DFT results

HSE06 on r2SCAN geometries gives a Ga atom (neighbours O at 1.82, 1.83 and 1.87 Å; H at 1.64 Å; nearest metal Ga at 3.11 Å; 1.64 Å from the defect) at an O vacancy holding two H (charge 0; as two H on metals; the missing O was bonded to 3 In and 1 Ga; nearest metals Ga at 1.9 Å, In at 2.3 Å, In at 2.4 Å, In at 2.8 Å and In at 3.6 Å) in amorphous InGaZnO4 with a low mass density of 5.53 g cm⁻³ (remark: such values missed their lab check; a learned potential made the glass; includes a lasting rearrangement of the glass) a quadrupole coupling C_Q of ⁷¹Ga of -14.0 MHz and a field-gradient asymmetry η of 0.16.
LAK on r2SCAN geometries gives a Ga atom (bonded to 5 O; 3.88 Å from the defect) at an O vacancy (charge +2; the missing O was bonded to 3 Ga; nearest metals Ga at 2.2 Å, Ga at 2.3 Å, Ga at 2.7 Å, Ga at 3.3 Å and Ga at 3.8 Å) in amorphous Ga2O3 (remark: such values missed their lab check; a learned potential made the glass) a quadrupole coupling C_Q of ⁷¹Ga of 18.6 MHz.